Manganese incorporated on the gallium sublattice (Mn(Ga)) in zincblende GaAs (space group F-43m) (charge -1, spin 5/2, about Td symmetry, nucleus: As with 4 Ga at 2.44 to 2.45 Å, 6.2 Å from the atom with the most spin, mean of 12 alike) was studied in DD-PBE0 on HSE06 geometries, where its arsenic-75 quadrupolar coupling constant C_Q equals -9.62 MHz and its net unpaired spin inside the atomic Voronoi polyhedron equals 0.008 electrons.